formula  system  theory  remark  result
Pm-3m ScAl3(100) on I41/amd Mg2NF(001)  -  r²SCAN+rVV10  this method failed a lab check: work of separation  W_sep 1.95 J m-2
orthorhombic Bi2TeO6(010)/cubic cesium hexachloroplumbate(IV) (100)  -  r²SCAN+rVV10 with HSE06 band edges  -  valence band offset of the film with respect to the substrate 0.64 eV; conduction band offset of the film with respect to the substrate 1.19 eV
germanium diiodide/gallium(II) sulfide van der Waals heterostructure  -  HSE06 with r²SCAN's spin-orbit shift  -  calculated energy gap of the bottom layer 3.297 eV; calculated energy gap of the top layer 2.665 eV
amorphous-SiO2/mostly crystalline HfO2 interface with an oxide layer of Al and Ti in a 75:25 ratio  -  r²SCAN with HSE06's opening  a learned potential made the glass  calculated slab Eg 4.526 eV
hexagonal zinc(0001) grown on rhombohedral KNdS2(10-14)  -  r²SCAN+rVV10  this method failed a lab check: work of separation  W_sep 0.72 J m-2
MoRh3 on GaN(000-1)  -  DFT (r2SCAN)  -  interfacial energy 1.27 J m-2
ScCu on Ge(111)  -  DFT (r2SCAN)  -  interfacial energy -0.99 J m-2
aluminum antimonide/AlxGa1−xSb (x = 0.6875) interface grown on InAs(001)  -  HSE06+SOC  -  conduction band offset of the second layer with respect to the first layer 0.024 eV; valence band offset of the first layer with respect to the second layer -0.145 eV; calculated energy gap of the first layer 1.419 eV; calculated energy gap of the second layer 1.298 eV
film of La5Si3 on silicon(111), with segregated Pt  -  r²SCAN with HSE06 band edges  this method failed its lab check  n-type SBH 0.43 eV; p-type SBH 0.69 eV
tantalum disulfide/platinum ditelluride monolayer contact  -  r²SCAN+rVV10 with HSE06 band edges  this method failed a lab check: a barrier's change between two contacts, against spectra  n-type SBH 1.055 eV; p-type SBH -0.404 eV
sodium(110)/C54-structured titanium disilicide (111)  -  r²SCAN+rVV10  -  W_sep 1.19 J m-2; adhesion work (no more than twice the surface energy of the metal) 0.53 J m-2; equilibrium wetting angle θeq 0 deg; interface distance d_int 1.89 Å
crystalline MoScN2 on amorphous HfO2  -  r²SCAN with HSE06 band edges  a learned potential made the glass; doubtful  p-type SBH 4.253 eV
film of Ti2AlC on silicon(001)  -  DFT (r2SCAN)  -  interfacial energy 0.14 J m-2
cadmium(0001)/lanthanum phosphate (010)  -  r²SCAN+rVV10 with HSE06 band edges  -  n-type SBH 3.12 eV
film of chromium on boron arsenide (001)  -  DFT (r2SCAN)  -  interfacial energy 1.91 J m-2
Ti0.8Pr0.2O1.9 deposited on gallium nitride  -  dielectric-dependent PBE0  a learned potential made the glass; 4f levels left out  calculated insulator band gap 4.691 eV
film of fcc silver(111) on orthorhombic germanium selenide (100)  -  r²SCAN+rVV10 with HSE06 band edges  this method failed a lab check: a barrier's change between two metals on one substrate  n-type SBH 0.65 eV; p-type SBH 0.68 eV
Ta0.6Si0.4O2.3 deposited on Si3Ge  -  DFT (r2SCAN)  a learned potential made the glass; this method failed its lab check  insulator density 5.042 g/cm³; insulator's high-frequency relative permittivity ε∞ 3.119
Mo0.5W0.5Te2 on PtTeS  -  r²SCAN+rVV10  unreliable, as it has next to no gap  binding energy Eb 18.09 meV Å⁻²; vertical distance between the layers 3.45 Å; interface dipole -0.622 eV
PtSn on ZnO(10-10)  -  DFT (r2SCAN)  -  interfacial energy 1.18 J m-2
tetragonal copper gallium diselenide (101)/hexagonal indium nitride (11-20)  -  r²SCAN+rVV10 with HSE06 band edges  -  valence band offset of the film with respect to the substrate 0.44 eV; conduction band offset of the film with respect to the substrate 1.12 eV
film of Gd5Si3 on gallium nitride (0001)  -  DFT (r2SCAN)  -  interfacial energy 0.17 J m-2
film of tetragonal CoPt(001) on zinc-blende zinc telluride (100)  -  r²SCAN+rVV10 with HSE06 band edges  this method failed a lab check: a barrier's change between two metals on one substrate  n-type SBH 1.66 eV; p-type SBH 0.38 eV
As in place of Si at the interface of SiO2 on Si(001), rough model  1.69×10¹⁴ per cm²  DFT (r2SCAN)  another sort of site lies lower; a nearly equal site gives another shift; energies inside the oxide are probably several eV too high; an idealized interface; this method failed its lab check  energy on the substitutional site in the interior of Si relative to the main interface site 0.01 eV; substitutional dopant energy in the sixth silicon atomic layer from the interface, referenced to the primary interface site 0.04 eV; dopant energy on the Si lattice site in the third Si atomic layer from the interface, relative to the primary interface site 0.00 eV; substitutional impurity energy in the first atomic plane of silicon, referenced to the principal interfacial site 1.41 eV; E_rel (substitutional, Si atomic layer 2, main interface site = 0) 0.02 eV; site preference energy for O substitution in the interface, measured from the main interface site -0.26 eV
Ru in place of Ni at the interface of NiGe(001) on Ge(001)  1.03×10¹⁴ per cm²  DFT (r2SCAN)  the contact is strongly strained; an idealized interface; this method failed its lab check  segregation energy from bulk NiGe -0.27 eV
cubic YZn(111) grown on rhombohedral antimony telluride (0001)  -  r²SCAN+rVV10  this method failed a lab check: work of separation  W_sep 2.60 J m-2
tetragonal tungsten trioxide (001) grown on orthorhombic TiP2S6(100)  -  r²SCAN+rVV10  -  W_sep 0.23 J m-2; minimum interfacial distance 1.61 Å; interface dipole 0.53 eV
AlP1−xSbx (x = 0.375)/germanium interface grown on Ge(110)  -  HSE06+SOC  -  valence band offset of the first layer with respect to the second layer -0.769 eV; calculated energy gap of the first layer 1.252 eV; calculated energy gap of the second layer 0.716 eV
film of orthorhombic nickel monosilicide (001) on orthorhombic K2PtS2(011)  -  r²SCAN+rVV10 with HSE06 band edges  this method failed a lab check: a barrier's change between two metals on one substrate  n-type SBH 0.68 eV; p-type SBH 1.72 eV
P_As at the TiN(001)/In0.5Ga0.5As(001) interface  sheet concentration of 1.44×10¹⁴ atoms/cm²  DFT (r2SCAN)  an idealized interface; this method failed its lab check on Si and Ge  segregation energy from bulk In0.5Ga0.5As -0.10 eV
Pbcn Rh2S3(100) on P4/nmm ThOTe(001)  -  r²SCAN+rVV10  -  W_sep 0.91 J m-2; minimum interfacial distance 2.65 Å; interface dipole 0.57 eV
amorphous Be0.9Ca0.1O1 on 4H-SiC  -  r²SCAN with hybrid band edges  a learned potential made the glass; this method failed a lab check: barrier for electrons  conduction band offset (insulator relative to the semiconductor) 1.652 eV